First-principles data

Within PBE0-D3(BJ) on r2SCAN+rVV10 geometries, the reaction Si-O + H2 → Si-H + H-O of one molecule with one Si-O bond in amorphous phase of Hf2Si2O5N2 (at the bond with the lowest TS energy found) (remark: barely checked against measurements; a learned potential made the glass; probably about 0.2 eV too low, to judge by coupled cluster on molecules; the search is unsure in glasses with a metal; the attacked bond doesn't fully break; a higher saddle may lie on the way; includes the molecule's move from another atom, where it may react more easily) is found to have a barrier height from the molecule's lowest-energy configuration adjacent to the bond of 0.82 eV.
amorphous indium zinc oxide (2:1 In:Zn) with one O replaced by F (at the oxygen site with four indium nearest neighbours at 2.07, 2.15, 2.23 and 2.52 Å prior to defect formation) was studied in DD-PBE0 (remark: a learned potential made the glass; not checked against measurements; one site in one model), where its Fermi level, counted upwards from the conduction band minimum, at which the ion takes two electrons and parts into a neutral O vacancy and a distant ion (charge +1) equals 0.31 eV.
The etch reaction SnF4(s) + 4 CH3SH(g) → Sn(SCH3)4(g) + 4 HF(g) of SnF4 (bulk) in I4/mmm was studied in r2SCAN+rVV10, where its overall reaction energy per atom removed equals 1.57 eV.
Within DFT (r2SCAN), a Ga atom (bonded to 5 O; 3.42 Å from the defect) at interstitial H (charge -1; as a hydroxyl; nearest metals Ga at 2.5 Å, Ga at 2.5 Å, Ga at 2.7 Å, Ga at 2.9 Å and Ga at 3.1 Å) in Ga2O3 (amorphous) (remark: such values missed their lab check; a learned potential made the glass; metals trap two of the electrons) is found to have a ⁷¹Ga quadrupole coupling constant (C_Q) of -14.8 MHz and an EFG asymmetry parameter η of 0.52.
a free-standing (100) film of 6 cation layers cut from polar orthorhombic (Pca21) ZrO2 (polar axis c, 1×2 cell, bare, doped with 1 Ca for Zr and 1 O vacancy per 51 Å² cell, dopants in the middle layers) was studied in PBEsol on r2SCAN+rVV10 geometries (remark: not checked against measurements; the doped film is only metastable; includes a rearrangement of a face), where its solution energy per Ca, taking up rock-salt CaO and giving off monoclinic ZrO2 equals 0.907 eV per Ca and its magnitude of the change in the vacuum-level step ΔE_vac due to doping equals 0.35 eV.
A free-standing 1.12 nm thick (111) film of RuAl in Pm-3m (13 atomic layers, both faces Al-terminated, with 6.5 F atoms/nm² adsorbed in an ordered layer on the top face, 300 K, current along [1-21]) was studied in PBEsol on rescaled r2SCAN geometries (remark: not checked against measurements), where its ballistic conductance normalised to width equals 11.1 G₀/nm, its area-normalized ballistic conductance equals 0.767 ×10¹⁵ S/m², its ballistic conductance per unit area normalised by its bulk value equals 0.558, its conductivity ratio σ/σ_bulk assuming equal, constant relaxation times equals 0.277 and its ballistic conductance relative to the clean film along the same crystal direction equals 1.08.
Within rev-vdW-DF2, BH2I adsorbed on Mo(111) (remark: this method missed its lab check on binding energies; some starts fell apart, so it may be short-lived) is found to have an adsorption free energy in the harmonic approximation at 200 °C and 10 Pa of 0.49 eV, an adsorption free energy in the harmonic approximation at 300 °C and 10 Pa of 0.72 eV and an adsorption free energy in the harmonic approximation at 400 °C and 10 Pa of 0.93 eV.
Within RPBE on r2SCAN geometries, Na at an Mo site in a-MoN (sample mean, one value per site) (remark: not checked against measurements; a learned potential made the glass; other atoms move most in some hops; some hops don't start from their lowest state; some hops end in hardly any well; only 2 sites gave a value; sites were chosen for an easy hop of the host's atom) is found to have a migration barrier into a neighboring Mo vacancy of 0.31 eV.